When a neutral vacancy on the titanium sublattice in rutile titanium(IV) oxide (space group P4₂/mnm) (24-atom cell) is calculated with GGA-PBEsol (remark: doubtful: the moment doesn't fit the electron count, so bands are partly filled on this k-mesh), the total spin magnetic moment of the cell is 3.753 μB and the largest on-site spin moment is 0.665 μB.

We ran GGA-PBEsol on Ag substituting for Si in SiO2 (space group P6322) (1 in 12) and found that its total spin magnetic moment of the cell is 3 μB.

When substitutional bismuth on the niobium site in Li₂NbOsO₆ (space group R3̄) (1 in 4) is calculated with LDA (remark: doubtful), the total spin magnetic moment of the cell is 0.396 μB and the largest on-site spin moment is 0.759 μB.

We ran GGA-PBEsol on Sn substituting for Al in wurtzite AlN (space group P63mc) (1 in 24) and found that its total spin magnetic moment of the cell is 0.924 μB and its largest on-site spin moment is 0.175 μB.

When a neutral zinc-on-cobalt antisite defect in Co₃Zn₂O₈ (space group P6₃mc) (26-atom cell) is calculated with optB86b-vdW (remark: doubtful: the moment doesn't fit the electron count, so bands are partly filled on this k-mesh), the total spin magnetic moment of the cell is 6.802 μB and the largest on-site spin moment is 0.855 μB.

When the neutral aluminum self-interstitial in InBAlAs₃ (space group Imm2) (30-atom cell) is calculated with GGA-PBEsol (remark: doubtful: the moment doesn't fit the electron count, so bands are partly filled on this k-mesh), the total spin magnetic moment of the cell is 0.784 μB and the largest on-site spin moment is 0.035 μB.

When substitutional arsenic on the selenium site in MoSeTe (space group P6̄m2) (25% As) is calculated with MS2 (remark: doubtful), the total spin magnetic moment of the cell is 0.255 μB and the largest on-site spin moment is 0.148 μB.

When Hf substituting for Ta in K3TaO8 (space group I-42m) (1 in 4) is calculated with r²SCAN+D3(BJ), the total spin magnetic moment of the cell is 1 μB and the largest on-site spin moment is 0.100 μB.